Computed values

Mg₂Cd₂HgSe₅ (magnesium cadmium mercury selenide) (space group #44) / DFT-PBEsol (remark: doubtful) / ⟨ε∞⟩: 6.993 / n∞ (orientational average): 2.644
Nb₃In intermetallic (space group #65) / LAK / density of states N(E) averaged over approximately EF ± 0.2 eV: 0.900 states/eV per atom / Fermi-surface average of vF: 4.417 10⁵ m/s
Li₂GeSe₃ (space group #44) / DFT-HSE06 / maximum first-shell bond length around selenium: 2.639 angstrom
Mg₃N₂ (magnesium nitride) (space group #194), (0001) in-plane biaxial strain of -0.75% / SG4 / softest optical mode frequency at q = 0 (negative if unstable): 136.2 cm⁻¹
HgInAlTe₄ (mercury indium aluminum telluride) (space group #82) / HLE17 / theoretical minimum direct band gap: 1.201 eV
Ba₂ZnF₆ (barium zinc fluoride) (space group #164), +0.75% [0001] uniaxial strain / DFT-r2SCAN / unit-cell parameter a: 5.773 angstrom / lattice constant c: 4.532 angstrom / ρ: 5.763 g/cm³ / average nearest-neighbour interatomic distance: 2.191 angstrom / shortest Ba–neighbor distance in the first coordination shell: 2.768 angstrom / maximum first-shell bond length around barium: 2.892 angstrom
Li₇TaO₆ (lithium tantalum oxide) (space group #146), (11-20) in-plane biaxial strain of -2.25% / DFT-PBEsol / theoretical band gap: 4.47 eV
Ti2WIn (space group P4/mmm) / DFT-r2SCAN / cell volume per atom: 17.4 Å³/atom
AgBiOSe (space group P4/nmm) / MACE-MPA-0+D3(BJ) (machine-learned potential) (remark: without LO-TO splitting) / highest phonon wavenumber at q = 0 (without LO–TO splitting): 392 cm⁻¹
ZnO (zinc oxide) (space group #160) / vdW-DF2 / theoretical minimum direct band gap: 0.910 eV; vs observed: ZnO (P63mc): band gap 3.2 eV (300 K)
MgCdZn4S6 (space group P3m1) / DFT-PBEsol / formation energy per atom: -0.88 eV per atom
Zn₂CuNiPd₂Ti₂ (space group #115) / DFT-r2SCAN (remark: doubtful: the k-mesh, or the interpolation on it, may be too coarse) / unit-cell parameter a: 4.270 angstrom / lattice constant c: 6.053 angstrom